{"compound": "double perovskite La₂O₆TiZn", "system": "chlorine at the oxygen position (site 3 of 3), on 1 of 24 sublattice sites", "method": "r2SCAN+rVV10", "net μ_spin per cell [μ_B]": 1, "highest spin moment of any atom [μ_B]": 0.596}
{"compound": "rhombohedral CdCl₆Na₂Sn", "space_group": "#146", "system": "selenium at the chlorine position (site 1 of 2), on 1 of 24 sublattice sites", "method": "DFT-LDA", "net μ_spin per cell [μ_B]": 1, "highest spin moment of any atom [μ_B]": 0.315}
{"compound": "Ti4Pt4GeSi3", "space_group": "I-42m", "system": "neutral Ti-on-Pt antisite, 24-atom cell", "method": "DFT (PBEsol)", "remark": "doubtful: the moment doesn't fit the electron count, so bands are partly filled on this k-mesh", "net μ_spin per cell [μ_B]": 3.736, "highest spin moment of any atom [μ_B]": 1.068}
{"compound": "Ba2LaFeO6", "space_group": "Fm-3m", "system": "Rb substituting for Ba, 1 in 8", "method": "DFT (PBEsol)", "remark": "not the ground state", "net μ_spin per cell [μ_B]": 13, "highest spin moment of any atom [μ_B]": 2.288}